DFT results

tetragonal TiPdSn (#115); DFT (PBEsol); G: 49 GPa; Young's modulus: 130 GPa
monoclinic Ca₃YO₄ (#12); r2SCAN meta-GGA; G: 86 GPa; Young's modulus: 211 GPa
rhombohedral In₃O₂ (#166); r2SCAN meta-GGA; G: 23 GPa; Young's modulus: 60 GPa
hexagonal Ba₃PdSi₅ (#189); r2SCAN+rVV10; G: 47 GPa; Young's modulus: 114 GPa
MgHg2S3 (Imm2); r2SCAN+rVV10; G: 15 GPa; Young's modulus: 42 GPa
La3Ag (P4/mmm); r2SCAN meta-GGA; G: 14 GPa; Young's modulus: 37 GPa
monoclinic Ca₃Ta₂Nb₂O₈F₂ (#11); r2SCAN meta-GGA; G: 80 GPa; Young's modulus: 204 GPa
tetragonal Pd₂Cu₅Be₅ (#129); DFT (PBEsol); G: 59 GPa; Young's modulus: 158 GPa
trigonal Na₃VMn₆Ga₂As₈ (#164); r2SCAN meta-GGA; G: 23 GPa; Young's modulus: 60 GPa
RbPd5Sb3 (Cmcm); r2SCAN meta-GGA; G: 28 GPa; Young's modulus: 76 GPa
monoclinic Cu₂HgGeTe₃S (#8); r2SCAN+rVV10; G: 23 GPa; Young's modulus: 61 GPa
Li3AgPb2Te4 (P-3m1); r2SCAN+rVV10; G: 18 GPa; Young's modulus: 47 GPa
monoclinic CoNi₃Si₈ (#12); r2SCAN meta-GGA; G: 88 GPa; Young's modulus: 228 GPa
NaCuO (I4/mmm); r2SCAN+U; G: 24 GPa; Young's modulus: 62 GPa
rhombohedral SrHg₃Ti₄O₁₂ (#146); r2SCAN meta-GGA; G: 67 GPa; Young's modulus: 176 GPa
orthorhombic PbIn₂S₄ (#62); r2SCAN meta-GGA; G: 28 GPa; Young's modulus: 74 GPa
trigonal Ba₃Pt (#164); r2SCAN+rVV10; G: 6 GPa; Young's modulus: 16 GPa
tetragonal BeSi₂B₂ (#122); r2SCAN meta-GGA; G: 165 GPa; Young's modulus: 366 GPa
η-AlF₃; r2SCAN meta-GGA; G: 62 GPa; Young's modulus: 149 GPa
orthorhombic YRuBeB (#33); r2SCAN meta-GGA; G: 95 GPa; Young's modulus: 237 GPa
Li2TiS3 (P-1); r2SCAN meta-GGA; G: 37 GPa; Young's modulus: 90 GPa
cubic KSrIrWO₆ (#216); DFT (PBEsol); G: 90 GPa; Young's modulus: 236 GPa
Cu3AsO3 (I-43d); r2SCAN+U; G: 11 GPa; Young's modulus: 29 GPa
MgTe8 (C2); r2SCAN+rVV10; G: 15 GPa; Young's modulus: 38 GPa
monoclinic HfZr₂TiPt₄ (#6); r2SCAN meta-GGA; G: 53 GPa; Young's modulus: 146 GPa
rhombohedral Ni₅Pd₃O₁₂ (#146); r2SCAN+U; G: 89 GPa; Young's modulus: 233 GPa
YMg3Hf12C4N12 (Fmm2); r2SCAN meta-GGA; G: 188 GPa; Young's modulus: 448 GPa
orthorhombic In₂Al₃Sb₅ (#36); r2SCAN+rVV10; G: 28 GPa; Young's modulus: 70 GPa
Pt2Cu3 (P63/mmc); r2SCAN meta-GGA; G: 77 GPa; Young's modulus: 205 GPa
tetragonal PdCu₂Te (#139); r2SCAN meta-GGA; G: 18 GPa; Young's modulus: 44 GPa
SnMoO2 (C2/m); r2SCAN meta-GGA; G: 32 GPa; Young's modulus: 86 GPa
orthorhombic Sr₃SnI₂ (#71); r2SCAN+rVV10; G: 14 GPa; Young's modulus: 34 GPa